Simulation summary

Crystal  Space group  System  Functional  Remark  Result
amorphous oxide with a metal composition of In:Ga:Zn = 5:1:3  -  O atom (bonded to 2 In, 1 Ga and 1 Zn; 3.59 Å from the defect) at interstitial H (charge -1; as a hydroxyl; nearest metals Ga at 2.3 Å, Zn at 2.4 Å, In at 2.7 Å, Zn at 2.8 Å and In at 2.9 Å)  r2SCAN meta-GGA  such values missed their lab check; a learned potential made the glass; it may ionize in a larger cell; metals trap two of the electrons, and in HSE06 such forms are almost never as stable as charge +1; includes a lasting rearrangement of the glass  ¹⁷O quadrupole coupling C_Q (eQV_zz/h) 2.39 MHz; asymmetry parameter η of the electric field gradient tensor 0.63
cubic TiN  Fm-3m, No. 225  vacancy-mediated Cd diffusion, on Ti's site, paired with a vacancy of Ti  PBEsol on r²SCAN geometries  not checked against measurements; activation energies built on it missed their lab check  Em (3D) 3.67 eV; peak energy of the highest impurity–vacancy exchange step, measured from the most strongly bound impurity–vacancy pair 1.21 eV
amorphous oxide with a metal composition of In:Ga:Zn = 4:1:1  -  O atom (bonded to 4 In; 2.92 Å from the defect) at an O vacancy with one H 2.5 Å away (charge -1; as H on metal; the missing O was bonded to 4 In; the metals nearest to the vacant site are In at 1.9 Å, In at 2.0 Å, In at 2.0 Å, In at 2.4 Å and In at 3.7 Å)  r2SCAN meta-GGA  such values missed their lab check; a learned potential made the glass; the structure isn't a minimum in HSE06; it may ionize in a larger cell; metals trap two of the electrons, and in HSE06 such forms are almost never as stable as charge +1; includes a lasting rearrangement of the glass  ¹⁷O quadrupole coupling C_Q (eQV_zz/h) 2.45 MHz; asymmetry parameter η of the electric field gradient tensor 0.52
amorphous In-Zn-O with In:Zn = 1:2  -  In atom (neighbours O at 2.09, 2.11, 2.12 and 2.22 Å; nearest metal Zn at 2.99 Å; 1.99 Å from the defect) with the most spin in its sphere at an O vacancy with one H 2.0 Å away (charge 0; as H on metal; the missing O was bonded to 2 In and 2 Zn; the metals nearest to the vacant site are Zn at 1.9 Å, In at 2.0 Å, In at 2.2 Å, Zn at 3.0 Å and Zn at 3.3 Å)  r2SCAN meta-GGA  not checked against measurements; a learned potential made the glass; it may ionize in a larger cell; this method's Ga and In couplings were 30 to 70% too small in two measured radicals; the isotropic part lacks core polarization; this form is never the stable one in HSE06  ¹¹⁵In isotropic hyperfine coupling constant 1425 MHz; smallest-magnitude principal value of the ¹¹⁵In hyperfine tensor 1364 MHz; principal value of A(¹¹⁵In) with the second-largest magnitude 1368 MHz; principal hyperfine parameter Aii of ¹¹⁵In (largest in magnitude) 1543 MHz
H/Ge(110) at a coverage of one H on every top-layer Ge atom  -  etch step (*Ge)(*GeH)2GeI + HI(g) → (*GeH)2GeI2 + *GeH (HI breaking the Ge-Ge back bond), 1.36 nm² cell  transition-state theory on rev-vdW-DF2//r²SCAN+rVV10  r2SCAN+rVV10 missed its lab check on barriers; other bonds change too  base-10 logarithm of the reaction rate in s⁻¹ per unoccupied site, starting from the gaseous reactant at 1 Torr and 25 °C -21.0; base-10 logarithm of the reaction rate in s⁻¹ per unoccupied site, starting from the gaseous reactant at 1 Torr and 250 °C -10.6; base-10 logarithm of the reaction rate in s⁻¹ per unoccupied site, starting from the gaseous reactant at 1 Torr and 600 °C -4.8; log10(k/s⁻¹) for barrier crossing from the adsorbed state at 25 °C -15.0; log10(k/s⁻¹) for barrier crossing from the adsorbed state at 250 °C -3.3
wurtzite AlN  P63mc, No. 186  Al-site Mo, net spin 4 μB at charge -1 and 5 μB at charge -2  HSE06 hybrid DFT  -  (-1/-2) thermodynamic transition level above the valence band edge 5.07 eV; (-1/-2) thermodynamic transition level below the conduction band edge 0.52 eV
gaseous La(NMe2)2(OH)⁺  -  doublet, cation of: bis(dimethylamido)(hydroxo)lanthanum  ωB97X-D3(BJ)  -  zero-point energy EZP 4.729 eV
gaseous MoH3  -  name: molybdenum trihydride  binary-encounter-Bethe (BEB) theory on G0W0 levels//ωB97X-D3(BJ)  not checked against measurements  maximum total ionisation cross section by electron impact 7.77 Å²; electron energy at the peak of the ionisation cross section 62 eV
perovskite BaZrO3 with 1 substitutional W_Zr and 1 V_Ba in 8 formula units  -  lowest arrangement found, stress-free, space group R3m, pseudocubic axes a ≤ b ≤ c  r²SCAN+rVV10  not checked against measurements; includes local shifts around the defects  site-averaged Zr polar displacement δa 0.034 Å; average polar shift of Zr in the b direction 0.034 Å; mean Zr polar displacement along the c axis 0.034 Å; P_ion (formal charges) 8.2 μC/cm2
amorphous oxide with a metal composition of In:Ga:Zn = 2:3:1  -  Ga atom (bonded to 5 O; to 6 O without the defect; 2.31 Å from the defect) at an O vacancy holding one H (charge -1; as H on metal; the missing O was bonded to 2 In and 2 Ga; nearest metals In at 1.6 Å, In at 2.1 Å, Ga at 2.2 Å, Ga at 2.3 Å and Zn at 3.4 Å)  LAK on r²SCAN geometries  such values missed their lab check; a learned potential made the glass; metals trap two of the electrons, and in HSE06 such forms are almost never as stable as charge +1  ⁷¹Ga NMR quadrupolar coupling parameter C_Q 17.3 MHz
α-cristobalite SiO2(101) surface with 4.9 single silanol groups per nm²  -  band of the O-C stretch of CH2 bonded to C and O (mixed with the bend of OH bonded to Si; the higher in wavenumber of 2 such; one mode per cell) at the reacting site after the step O-HfCl3* + glycol → O-HfCl2(OCH2CH2OH)* + HCl (earlier: HfCl4 binds at O-H and loses Cl as HCl), 1.6 nm² cell  r²SCAN+rVV10  not checked against measurements; the product may have lower forms  out-of-plane IR intensity per cell 6.0 km/mol
amorphous SiBCN with 8% H (modelled as Si28B24N54C8H10)  -  reaction Si-C + CH3OH → Si-OCH3 + H-C of one molecule with one Si-C bond, at one 1.93 Å bond picked for a low transition state, with the attacked Si bonded to 3 N and 1 C, and the leaving C to 2 B and 2 Si at angles of 95°, 112° and 129° to the bond, at the transition state  r²SCAN+rVV10  the glass is a bond-switching model  imaginary frequency ν‡ with the rest of the glass network frozen 146 cm^-1; Si(attacked)–C(leaving) distance 2.48 Å; distance from the molecule-derived O to the attacked Si site 1.73 Å; interatomic distance between the reacting molecule's O and the migrating H 1.01 Å; d(C_leaving–H_transferred) 1.80 Å
Al at the Σ = 9 (114)[1-10] symmetric tilt grain boundary in bcc W  -  substituting for W, 1.17 solute atoms per nm²  PBEsol + Landauer transport  the same calculation in r2SCAN missed its lab check on pure metals' clean boundaries; the functionals differ widely on the added resistance; may not be converged  excess specific resistance relative to the clean boundary 0.030 fΩ m²; RA product 1.26 fΩ m²; mean electron reflection probability 54.6 %; ballistic Landauer conductance per unit area 0.4332 ×10¹⁵ S/m²
reactant complex of the gas-phase ligand exchange Ir(acac)3 + BH3 → IrH(acac)2 + BH2OC(CH3)(CHC(CH3)(O))  -  singlet; acac: acetylacetonate  ωB97X-D3(BJ)  -  entropy with respect to the infinitely separated reactants (298 K, 1 bar) -146.1 J/(mol K); net charge of the first reactant fragment from Hirshfeld population analysis 0.38 e
cubic ZnTe  F-43m, No. 216  Zn-site In, charge +1, no free-carrier scattering  HSE06 (partly with r²SCAN force constants) + T-matrix and Boltzmann transport  the same calculation in r2SCAN missed its lab check on dopants that give free carriers; the defect's scattering is probably a little low; the change in the bonds probably reaches beyond the atoms calculated  κ_lat(300 K) at a defect concentration of 1×10¹⁷ cm⁻³ 17.9 W/m·K; lattice thermal conductivity at 300 K for a defect concentration of 1 × 10¹⁸ cm⁻³ 17.9 W/m·K; phonon thermal conductivity at 300 K and a defect density of 1 × 10¹⁹ cm⁻³ 17.7 W/m·K; 300 K lattice thermal conductivity at a defect density of 1E20 cm-3 15.9 W/m·K; lattice thermal conductivity at 300 K for a defect concentration of 1 × 10²¹ cm⁻³ 9.22 W/m·K
GaP (F-43m) with S on 3.12% of the P sites (7.7×10²⁰ cm⁻³)  -  periodic array of neutral dopants, at the undoped r2SCAN lattice, no spin-orbit coupling  TASK on r²SCAN geometries  not checked against measurements  energy shift of the top of the valence band on doping, with the cores of the host atoms lined up -0.070 eV; Bloch character retained by the valence band edge 98 %; fraction of the valence band edge state on sulfur 1.3 %; doping-induced conduction band edge shift (aligned at the host cores) -0.069 eV; spectral weight retained by the conduction band edge 90 %; percentage contribution of sulfur to the conduction band minimum (CBM) 3.5 %